Simulation summary

| crystal | symmetry | case | functional | static relative permittivity |
|---|---|---|---|---|
| hexagonal RbC | P-62m, no. 189 | - | GGA-PBEsol | 8.9 |
| MgGaAlSeSTe2 | P1 | +1.5% biaxial strain in the (010) plane, other dimensions held | r²SCAN | 8.9 |
| monoclinic Be4Si3CN8 | C2, no. 5 | [001] axis strained by -3.6%, remaining dimensions unchanged | r²SCAN | 8.2 |
| monoclinic KZrSbO5 | C2/c, no. 15 | - | GGA-PBEsol | 18.6 |